FeGa3 (iron trigallide) in P42/mnm, no. 136, Na_{Fe} defect, 1-in-8 replacement; DFT (PBEsol) (remark: doubtful); M_tot per cell 0.333 μB; largest single-site spin moment (m_max) 0.078 μB
Hf14ReTe10 in I4/m, no. 87; rVV10; near-Fermi-level density of states (DOS, window half-width ≈ 0.4 eV) 0.488 states/eV per atom
Co3PdNi2(110) surface in P4/mmm, no. 123, t_film = 7.1 Å; DFT (PBEsol); work function Φ 4.85 eV
Pd5CuAl6 in P2/m, no. 10, neutral Pd_{Al} defect (8-fold site), 24-atom host supercell, chemical potentials taken from the elemental phases; MACE-MPA-0 (machine-learned potential); formation enthalpy 0.10 eV
orthorhombic perovskite scandium chromite(001) surface, t_film = 5.0 Å; PBEsol+DMFT (remark: not the ground state); calculated bandgap 1.97 eV
MgYIr4 in F-43m, no. 216; DFT-LDA; near-Fermi-level density of states (DOS, window half-width ≈ 0.4 eV) 0.793 states/eV per atom
Hf3ZrC2N2 in R3m, O substituting for C (next to 3 Hf and 3 Zr), 1 in 8; GAM; near-Fermi-level density of states (DOS, window half-width ≈ 0.4 eV) 0.255 states/eV per atom
BaZnP, (010)-oriented slab, slab thickness of about 12 Å, surface indexed in the ordered cell; hybrid DFT (HSE06) (remark: doubtful: this k-mesh is coarse for a metal); electron affinity χ 2.39 eV
In2Al2AsSb3 in P1, no. 1, neutral As_{Sb} defect (next to 3 Al and 1 In), 32-atom host supercell, chemical potentials taken from the elemental phases; DFT-LDA (remark: doubtful: it includes the strain energy of another functional's geometry); formation enthalpy -0.21 eV
WRu2 in I41/amd, no. 141; hybrid DFT (HSE06) (remark: doubtful: it includes the strain energy of another functional's geometry); ΔHf -0.02 eV atom⁻¹
YNbN2O in Pmc21, no. 26; DFT (PBEsol); compression modulus 177 GPa
Ga7P6As in R3m, no. 160, neutral P_{Ga} defect (site 2 of 7), calculated in a cell of 42 atoms; r2SCAN+SOC; calculated maximum gap around the Fermi energy 0.360 eV; calculated occupied-unoccupied gap 0.282 eV